Computed values

Task: estimate the r²SCAN+rVV10 with HSE06 band edges result for orthorhombic Ti3B4(001) on top of rhombohedral sodium bifluoride (01-12) (remark: this method failed a lab check: a barrier's change between two metals on one substrate).
Answer: electron barrier 0.393 eV and hole barrier 9.02 eV

Q: What does a dielectric-dependent hybrid+SOC give for Sr0.5Ca0.5TiO3/NaNbO3 on AgNbO3(001) (remark: this method failed a lab check: barrier for electrons)?
A: The electron barrier from the first layer into the second is -0.474 eV.

Task: estimate the r²SCAN+rVV10 result for a film of rhombohedral indium monoselenide (0001) on cubic germanium telluride (100), coincidence cell 2.
Answer: work of separation 0.278 J/m², shortest distance across 3.51 Å and interface dipole 0.0994 eV

Task: estimate the r²SCAN+rVV10 result for a film of hexagonal zinc oxide (10-10) on orthorhombic InGaN2(010) [wurtzite (10-10)].
Answer: work of separation 2.88 J/m², shortest distance across 1.98 Å and interface dipole 0.155 eV